DFT results

WMn$_{2}$Ga (Fm-3m), (110) surface plane, 6.2 Å film / r²SCAN (remark: doubtful) / electron work function: 4.60 eV
CuZnAs (F-43m), (110) surface plane, 10.1 Å film / r²SCAN+rVV10 / electron work function: 4.86 eV
HfTa5Mo4 (P4/mmm), (101) surface, 6.3 Å film / HSE06 / electron work function: 3.75 eV
WSnS3Se (Imm2), (110) surface, 10.2 Å film / LDA / electron work function: 5.58 eV
W$_{2}$Ga$_{2}$Al$_{7}$ (C2/m), (010) surface plane, 4.1 Å film / r²SCAN / electron work function: 3.99 eV
Ti8Si (I4/mmm), (100) surface, 4.3 Å film / r²SCAN / electron work function: 3.44 eV
Zr$_{2}$TiZn$_{3}$, (101)-cut slab, about 12 Å thick ({310} on the underlying cubic axes), with Cd for the outermost Zn / r²SCAN (remark: doubtful: the cells may be in different spin or electronic states, so their differences needn't come from the stated change) / electron work function: 3.67 eV
NbWS$_{2}$Se$_{2}$ (C2/m), free-standing 2D crystal, 2 layers / optB88-vdW / electron work function: 5.80 eV
W$_{2}$Mo$_{8}$Cr (C2/m), (001) surface plane, 13.4 Å film / HSE12 / electron work function: 3.75 eV
Ag$_{3}$Cu (R-3m), (11-20) surface plane, 7.0 Å film / MS-B86bl / electron work function: 4.03 eV
Ir$_{5}$RhAl$_{6}$ (Cmmm), (010) surface plane, 19.0 Å film / HISS / electron work function: 5.27 eV
PtNi$_{2}$Cu$_{5}$ (I4/mmm), (100) surface plane, 5.4 Å film / LDA / electron work function: 5.17 eV
Mg2Ru2Sn, (100) film, about 10 Å thick (on the ordered crystal's own axes), with Ag for the outermost Mg / r²SCAN (remark: doubtful: the cells may be in different spin or electronic states, so their differences needn't come from the stated change) / electron work function: 4.28 eV
HfMn$_{2}$P$_{2}$, (100)-cut slab, about 8 Å thick (on the ordered crystal's own axes), with Re for the outermost Mn / HSE06 / electron work function: 4.76 eV
HfZrTaS$_{6}$ (P312), free-standing 2D crystal, 2 layers / r²SCAN+SOC / electron work function: 5.29 eV
SnMoSe$_{4}$, free-standing 2D crystal / HSE06 / electron work function: 5.57 eV